monoclinic C<sub>12</sub>H<sub>16</sub>K<sub>2</sub>N<sub>12</sub>O<sub>16</sub>Zn in C2/m
functional: r²SCAN+rVV10
average QTAIM charge of K: 0.91 e
average QTAIM charge of Zn: 1.40 e
average QTAIM charge of C: 1.97 e
average QTAIM charge of O: -1.26 e
average QTAIM charge of N: -1.34 e
average QTAIM charge of H: 0.58 e

tetragonal SrRhPdGa<sub>2</sub> in I-4m2
functional: DFT-r2SCAN
(ρλ)_max (worst transport axis): 19.3 ×10⁻¹⁶ Ω m²

Rb2Sn(IO3)6 in R-3
functional: DFT-r2SCAN
ab-plane effective electron mass: 0.97 m0
c-axis electron effective mass: 1.8 m0

orthorhombic BaAg<sub>2</sub>Pa<sub>2</sub>O<sub>7</sub> in Immm
functional: DFT-r2SCAN
energy above the ground-state hull: 68 meV per atom
cohesive energy per atom: 6.18 eV per atom
calculated density: 7.68 g/cm³
formation energy per atom including spin-orbit coupling: -2.829 eV per atom

monoclinic K<sub>2</sub>AcIrO<sub>6</sub> in C2/m
functional: DFT-r2SCAN
formation enthalpy: -1.80 eV per atom

Fe13Zn3 in Amm2
functional: DFT-r2SCAN
average QTAIM charge of Fe: 0.03 e
average QTAIM charge of Zn: -0.12 e

monoclinic Zr<sub>2</sub>TiNi<sub>3</sub>PdAs<sub>4</sub> in Pm
functional: DFT-r2SCAN
single-crystal elastic constant C11: 212 GPa
single-crystal elastic constant C12: 100 GPa
single-crystal elastic constant C13: 92.8 GPa
single-crystal elastic constant C22: 223 GPa
single-crystal elastic constant C23: 106 GPa
single-crystal elastic constant C33: 260 GPa

tetragonal YFe<sub>2</sub>GeSi in I4mm
functional: DFT-r2SCAN
remark: metallic, and in good metals electrons carry most of the heat
Pugh's ratio B/G: 1.81
compressional wave velocity: 5.81 km s⁻¹
S-wave velocity V<sub>S</sub>: 3.28 km s⁻¹
v<sub>m</sub>: 3.65 km s⁻¹
Debye temperature: 430 K
theoretical minimum κ<sub>L</sub>: 1.1 W m⁻¹ K⁻¹

tetragonal K<sub>2</sub>NbF<sub>6</sub> in P4<sub>2</sub>/mnm
functional: DFT-HSE06
calculated band gap E<sub>g</sub>: 2.42 eV

tetragonal Y<sub>2</sub>NiPt<sub>4</sub>Ga<sub>3</sub> in P-4m2
functional: DFT-r2SCAN
DOS(E<sub>F</sub>) (with SOC): 0.48 per eV per atom

tetragonal Ca<sub>2</sub>IrPd<sub>3</sub>Sb<sub>4</sub> in P-4m2
functional: DFT-r2SCAN
interband contribution to ε<sub>2</sub> at 3 eV: 8.3
interband contribution to ε<sub>2</sub> at 5 eV: 7.9

cubic SrPt<sub>4</sub>Sn<sub>12</sub> in Im-3
functional: DFT-r2SCAN
calculated band gap E<sub>g</sub>: 0.00 eV